vdW-DF-C09 run on CrOCl (No. 59), freestanding sheet, 1 layer finished: ionization energy = 5.6 eV
MACE-MPA-0 (machine-learned potential) run on Sc2AlInO6 (scandium aluminum indium oxide) (No. 8) finished: shear modulus (Hill average) = 54.70 GPa, Young's modulus (Hill average) = 133.2 GPa, highest zone-centre vibration of the computed cell = 745.7 cm⁻¹, Poisson's ratio (Hill average) = 0.218, longitudinal speed of sound in a polycrystal = 5.907 km/s, transverse speed of sound in a polycrystal = 3.549 km/s
DFT-r2SCAN run on WHfS4 (Pmma) (remark: doubtful: it includes the strain energy of another functional's geometry) finished: energy of formation = -1.1 eV/atom
DFT-PBEsol run on Na4BrCl3 (No. 221) finished: calculated band gap = 4.7 eV
DFT-r2SCAN run on α-NaFeO2-type BiKS2 (11-20), 12.3 Å film finished: surface energy = 0.3 J/m2
r2SCAN+rVV10 run on WS2 (tungsten sulfide) (No. 194), freestanding sheet, 1 layer finished: cleavage energy = 0.4 J/m2
DFT-PBEsol run on AgSe (F-43m), (110) surface, 12.4 Å film finished: work function = 5.9 eV
PET-OMat-S (machine-learned potential) run on B3 AlAs, Mg_Al, 1 in 16 finished: substitution energy = 0.5 eV
DFT-r2SCAN run on Zr2CN (No. 123), Hf_Zr (next to 5 C and 1 N), 16.7% Hf finished: lattice constant a = 3.278 Å, lattice constant c = 13.94 Å, mean distance from the doped site to its 6 nearest neighbours = 2.317 Å, change in volume per atom = -0.859 %
DFT-PBE run on In2GaTe3 (indium gallium telluride) (No. 164) finished: bulk modulus = 39 GPa
DFT-PBE run on K2TaNbO6 (potassium tantalum niobium oxide) (No. 123), neutral V_K, 40-atom cell finished: mean outward shift of the defect site's first shell of neighbours = 0.019 Å, largest shift of a host atom = 0.142 Å
DFT-PBE run on AgCl (silver chloride) (No. 186), (10-10) face, 10.9 Å film finished: electron affinity = 4.8 eV; vs expt.: AgCl (Fm-3m): electron affinity 3 eV